crystal; symmetry; case; theory; remark; result
Pd₆AuAg; P4/mmm; with the lattice vectors of Pd₆AuCu; r2SCAN; -; "Hill-averaged shear modulus GH 61.16 GPa; E_VRH 167.5 GPa; c11 260.5 GPa; c12 188.2 GPa; c13 192.1 GPa; c33 259.5 GPa"
In₄SiS₃; P2/c; -; PET-OMAD-S (machine-learned potential); -; "Hill-averaged shear modulus GH 25.04 GPa; E_VRH 66.16 GPa; largest normal-mode wavenumber at the simulation cell's Brillouin-zone center 286.0 cm-1; ΔE vs. I4/mmm order 10.53 meV atom⁻¹; Poisson's ratio from the Hill-averaged bulk and shear moduli 0.321; longitudinal wave speed cL in a polycrystal 4.103 km s⁻¹"
Sn₃ZrS₃Se₅; Cm; -; MACE-MPA-0+D3(BJ) (machine-learned potential); -; "Hill-averaged shear modulus GH 17.97 GPa; E_VRH 44.56 GPa; Poisson's ratio from the Hill-averaged bulk and shear moduli 0.240"
COSe; R3m; with the lattice vectors of COS; rVV10; -; "Hill-averaged shear modulus GH 7.83 GPa; E_VRH 20.34 GPa; c11 22.84 GPa; c12 10.91 GPa; c13 5.67 GPa"
V6AgAu; Pm-3; -; PET-MAD-S 1.6 (machine-learned potential); -; "Hill-averaged shear modulus GH 51.03 GPa; E_VRH 139.3 GPa; c11 295.3 GPa; c12 111.1 GPa; c44 33.61 GPa; Poisson's ratio from the Hill-averaged bulk and shear moduli 0.365"
K₅AuCl₄; C2/m; -; PET-OMAD-S+D3(BJ) (machine-learned potential); -; "Hill-averaged shear modulus GH 9.44 GPa; E_VRH 24.73 GPa; Poisson's ratio from the Hill-averaged bulk and shear moduli 0.310; longitudinal wave speed cL in a polycrystal 3.382 km s⁻¹; shear sound speed (polycrystalline) 1.776 km s⁻¹; Debye temperature from elastic wave velocities 191.1 K"
LaY₂RhPd₂Ge₃; Amm2; -; MACE-MPA-0 (machine-learned potential); -; "Hill-averaged shear modulus GH 35.13 GPa; E_VRH 92.89 GPa; Poisson's ratio from the Hill-averaged bulk and shear moduli 0.322; longitudinal wave speed cL in a polycrystal 4.184 km s⁻¹; shear sound speed (polycrystalline) 2.143 km s⁻¹; Debye temperature from elastic wave velocities 261.1 K"
Ti₄Ag₃AuHg₈; I4/mmm; -; MACE-MPA-0 (machine-learned potential); -; "Hill-averaged shear modulus GH 27.50 GPa; E_VRH 74.27 GPa; c11 106.0 GPa; c12 69.70 GPa; c13 74.03 GPa; c33 96.72 GPa"
SnTe₃; P4/mmm; -; MACE-MPA-0 (machine-learned potential); -; "Hill-averaged shear modulus GH 14.50 GPa; E_VRH 38.52 GPa; c11 57.63 GPa; c12 47.13 GPa; c13 7.48 GPa; c33 96.19 GPa"
carbon bisulfide; P4₂/mnm; 4 GPa; SevenNet-0+D3(BJ) (machine-learned potential); doubtful: it relaxed to a cell whose proportions differ from the given one's by over 8%; "Hill-averaged shear modulus GH 5.67 GPa; E_VRH 16.02 GPa; c11 39.03 GPa; c12 29.63 GPa; c13 27.30 GPa; c33 32.53 GPa"
CdHg₃S₄; P4̄3m; with the lattice vectors of MgHg₃S₄; r2SCAN; -; "Hill-averaged shear modulus GH 13.38 GPa; E_VRH 37.65 GPa; c11 76.90 GPa; c12 62.89 GPa; c44 20.60 GPa"
ZnB₂GeN₄; I4̄2m; -; PET-OMat-S (machine-learned potential); -; "Hill-averaged shear modulus GH 159.7 GPa; E_VRH 393.4 GPa; c11 376.0 GPa; c12 160.6 GPa; c13 167.0 GPa; c33 475.6 GPa"
RbAgC₂; P4₂/mmc; with the lattice vectors of CsAgC₂; r2SCAN; -; "Hill-averaged shear modulus GH 10.49 GPa; E_VRH 26.74 GPa; c11 128.1 GPa; c12 1.31 GPa; c13 2.08 GPa"
RuBi₂; Pnnm; -; HSE06; -; "Hill-averaged shear modulus GH 71.56 GPa; E_VRH 176.7 GPa; total energy with respect to the C2/m structure -108.8 meV atom⁻¹; Poisson's ratio from the Hill-averaged bulk and shear moduli 0.234; longitudinal wave speed cL in a polycrystal 4.105 km s⁻¹; shear sound speed (polycrystalline) 2.417 km s⁻¹"
Zn4Sn3SiAs8; C2; -; PET-OMAD-S (machine-learned potential); -; "Hill-averaged shear modulus GH 29.12 GPa; E_VRH 75.02 GPa; Poisson's ratio from the Hill-averaged bulk and shear moduli 0.288; longitudinal wave speed cL in a polycrystal 4.275 km s⁻¹; shear sound speed (polycrystalline) 2.332 km s⁻¹; Debye temperature from elastic wave velocities 267.9 K"
FeIr2Ga3; P4/mmm; -; PET-OMat-S (machine-learned potential); -; "Hill-averaged shear modulus GH 85.42 GPa; E_VRH 223.5 GPa; c11 323.9 GPa; c12 123.3 GPa; c13 133.5 GPa; c33 317.4 GPa"